First-principles data

Task: estimate the PBEsol result for orthorhombic Sr2MnO3 (Immm, no. 71) (+1% uniaxial strain along [010], other dimensions held).
Answer: net magnetic moment μ 0.5 μB/atom

Q: What does LDA give for B2 ruthenium monoaluminide (remark: without LO-TO splitting)?
A: The highest-frequency Γ mode without LO–TO splitting is 327 cm⁻¹.

Q: What does PBEsol give for tetragonal SrZn2GeP (I4mm, no. 107)?
A: The mean atomic volume is 20 Å³/atom.

Q: What does r²SCAN give for tetragonal RbMgAs (P4/nmm, no. 129)?
A: The effective mass of electrons is 0.16 mₑ.

Task: estimate the PET-OMAD-S (machine-learned potential) result for K2ZnGeCl6 (R3).
Answer: mean atomic volume 31 Å³/atom

Q: What does PBEsol give for NiPtBr6 (R-3) (remark: not the ground state)?
A: The E_form is -0.4 eV per atom.

Q: What does PET-MAD-S 1.6 (machine-learned potential) give for Al3PAs2 (P63mc) (remark: without LO-TO splitting)?
A: The highest-frequency Γ mode without LO–TO splitting is 453 cm⁻¹.

Task: estimate the HSE06 result for Ge4Si3C (Pm) (-3.6% biaxial strain in the (100) plane, other dimensions held).
Answer: near-Fermi-level density of states (DOS, window half-width ≈ 0.2 eV) 0.078 states/eV per atom, strain energy per atom 38.25 meV atom⁻¹ and average of the two in-plane principal stresses (tension taken as positive) -9.873 GPa

Q: What does HSE06 give for trigonal Ti3MoAl2C2 (P3m1, no. 156)?
A: The minimum optical phonon frequency ω_min at the Γ point (imaginary modes negative) is 97.27 cm⁻¹.

Task: estimate the PET-OMAD-S (machine-learned potential) result for rhombohedral BeCuP (R-3m, no. 166) (remark: without LO-TO splitting).
Answer: highest-frequency Γ mode without LO–TO splitting 472 cm⁻¹

Task: estimate the rVV10 result for triclinic NaInP2Se3S3 (P1, no. 1).
Answer: calculated VBM–CBM gap 1.1 eV

Task: estimate the PBEsol result for InN (indium mononitride) (+1.5% shear strain between [1-100] and [0001]).
Answer: strain energy per atom 0.508 meV atom⁻¹ and shearing stress 0.702 GPa

Q: What does PBEsol give for B2 potassium hydride (+1.2% biaxial strain in the (001) plane) (remark: without LO-TO splitting)?
A: The highest-frequency Γ mode without LO–TO splitting is 403 cm⁻¹.

Task: estimate the PET-MAD-S 1.6 (machine-learned potential) result for Ag2Cu3Al2 (C2/m) (-2% uniaxial strain along [001]) (remark: without LO-TO splitting).
Answer: highest-frequency Γ mode without LO–TO splitting 290 cm⁻¹

Task: estimate the PBEsol result for cubic Ti3Ge (Pm-3n, no. 223).
Answer: near-Fermi-level density of states (DOS, window half-width ≈ 0.2 eV) 1.500 states/eV per atom, G_VRH 59.41 GPa, Young's modulus E in the Hill approximation 155.4 GPa, elastic tensor component C11 233.2 GPa, elastic tensor component C12 85.58 GPa and elastic tensor component C44 51.36 GPa

Q: What does Stillinger-Weber (force field) give for tetragonal Cd4S2SeTe (I-4, no. 82)?
A: The elastic tensor component C44 is 36.29 GPa, the Hill-averaged Poisson ratio is 0.255, the aggregate compressional wave velocity VP is 4.221 km s⁻¹, the vt (polycrystal) is 2.422 km s⁻¹ and the elastic-constant Debye temperature TD is 264.9 K.